DFT results

When Co2SiO4 (No. 70) is calculated with r2SCAN (remark: not an altermagnet), the current spin polarization P (maximized over direction) is 0.00 %, the maximum altermagnetic spin splitting is 0.00 eV and the average altermagnetic spin splitting is 0.000 eV.
When GeTcO4 (No. 109) is calculated with r2SCAN, the ΔE_f is -1.71 eV per atom.
When La5Ru2Bi (I4/mcm) is calculated with r2SCAN+DMFT at 600 K with a fixed double counting, paramagnetic, the DMFT bandgap E_g in the PM phase is 0.0 eV, the ratio of the DMFT effective mass to the band mass is 1.02, the electronic specific heat coefficient γ per formula unit from dynamical mean-field theory is 15.0 mJ/(mol K²), the maximum DMFT instantaneous local moment √⟨m_z²⟩ is 1.46 Bohr magnetons and the largest persistent on-site moment along one axis in the paramagnetic DMFT solution is 0.00 Bohr magnetons.
We ran r2SCAN on Ag3O (No. 148) and found that its ΔE_f is -0.09 eV per atom.
When Sr2NdOsO6 (No. 12) is calculated with r2SCAN (remark: 4f moments left out), the max. atomic moment is 1.39 Bohr magnetons, the magnetisation μ_0M is 0.00 T and the min(E_non-FM) − E_FM is -42 meV per magnetic atom.
When a CrCoAl2(101) slab (No. 123) is calculated with PBEsol, the work function Φ is 4.14 eV.
When Sr4As2Te (No. 122) is calculated with r2SCAN+rVV10, the calculated density is 4.75 g/cm³, the energy relative to the most stable decomposition products is -26 meV/atom and the cohesion energy is 3.92 eV per atom.
We ran r2SCAN on Sc2SiBr2 (No. 164) and found that its ΔE_f is -1.44 eV per atom.
When LaMn3AlN4 (No. 84) is calculated with HSE06, the net spin moment is 0.00 μ_B/atom.
When C69N4 (No. 146) is calculated with r2SCAN+rVV10, the calculated density is 2.31 g/cm³, the energy relative to the most stable decomposition products is 51 meV/atom and the cohesion energy is 7.50 eV per atom.
When FeHgSn2 (Aea2) is calculated with r2SCAN, the max. atomic moment is 2.68 Bohr magnetons, the magnetisation μ_0M is 0.00 T, the magnitude of the spin polarization at the Fermi level is 0.00 % and the min(E_non-FM) − E_FM is -17 meV per magnetic atom.
We ran r2SCAN on ScW4B (No. 63) and found that its volume per atom is 15.3 Å3/atom.
When Na2CN2 (No. 12) is calculated with r2SCAN, the bulk elastic modulus is 48 GPa.
We ran r2SCAN on TaNb4Mn4P4 (No. 87) and found that its net spin moment is 0.00 μ_B/atom.
When Ta6Co6Si (R-3m) is calculated with r2SCAN, the calculated density is 13.12 g/cm³, the energy relative to the most stable decomposition products is 171 meV/atom, the cohesion energy is 6.36 eV per atom and the electronic DOS g(E_F) is 0.32 per eV per atom.
When Sr4Sb2O9 (No. 14) is calculated with HSE06, the computed minimum vertical gap between the valence and conduction bands is 3.31 eV.
We ran r2SCAN+rVV10 on Bi2IrVTe6 (No. 166) and found that its volume per atom is 28.6 Å3/atom.
We ran r2SCAN on BaMn4F11 (P21) and found that its net spin moment is 0.00 μ_B/atom.
When Mn4Ir2Zn2C (P4/mmm) is calculated with r2SCAN, the μ0H_a (r2SCAN, self-consistent) is -11.4 T, the self-consistent r2SCAN magnetic hardness parameter is 0.00, the theoretical maximum BH product from self-consistent r2SCAN calculations is 0 kJ/m³ and the r2SCAN saturation magnetization μ_0M_s is 1.35 T.
When Sr2CoPdO4 (No. 10) is calculated with r2SCAN+U, the max. atomic moment is 2.41 Bohr magnetons, the magnetisation μ_0M is 0.00 T and the min(E_non-FM) − E_FM is -75 meV per magnetic atom.
When Ti4RuGe (C2/m) is calculated with r2SCAN, the calculated density is 6.39 g/cm³, the energy relative to the most stable decomposition products is 75 meV/atom, the cohesion energy is 5.37 eV per atom and the electronic DOS g(E_F) is 0.57 per eV per atom.
When BaAu3GaS4 (No. 52) is calculated with r2SCAN, the ΔE_f is -0.84 eV per atom.
When Sm16AsS15 (Pmmm) is calculated with PBEsol, the PBEsol bandgap without the f bands for the valence state in the Hubbard-I approximation is 0.0 eV.
When Bi2Cu2O5 (No. 57) is calculated with r2SCAN+rVV10, the calculated density is 8.50 g/cm³, the energy relative to the most stable decomposition products is 33 meV/atom and the cohesion energy is 4.16 eV per atom.
We ran HSE06 on Ba3Re2O7 (No. 63) and found that its max. atomic moment is 1.33 Bohr magnetons and its magnetisation μ_0M is 0.00 T.
When Ag3CuPO4 (P21/c) is calculated with the learned potential PET-MAD, at its own relaxed structure and not DFT's, the V_0 (MLIP-relaxed structure) is 13.28 Å3/atom, the formation energy ΔE_f with structures relaxed and evaluated by a machine-learned interatomic potential is -1.090 eV per atom and the ML-potential decomposition energy (negative if stable, all structures relaxed with the same potential) is 37 meV/atom.
When FePb2Sb (No. 12) is calculated with r2SCAN+rVV10, the volume per atom is 27.1 Å3/atom.
We ran r2SCAN on Sr2Mo2O5 (No. 12) and found that its max. atomic moment is 0.83 Bohr magnetons, its magnetisation μ_0M is 0.00 T and its magnitude of the spin polarization at the Fermi level is 0.00 %.
When Fe2CoSb3 (P63/mmc) is calculated with r2SCAN, the max. atomic moment is 2.61 Bohr magnetons, the magnetisation μ_0M is 0.00 T, the magnitude of the spin polarization at the Fermi level is 0.00 % and the min(E_non-FM) − E_FM is -40 meV per magnetic atom.
When MoAl4C3 (P-3m1) is calculated with r2SCAN, the volume per atom is 12.3 Å3/atom.
When Hf2CuSi3 (Cmcm) is calculated with r2SCAN, the calculated density is 8.96 g/cm³, the energy relative to the most stable decomposition products is 6 meV/atom and the electronic DOS g(E_F) is 0.21 per eV per atom.
We ran r2SCAN+rVV10 on RuIrTaSe6 (No. 1) and found that its net spin moment is 0.00 μ_B/atom.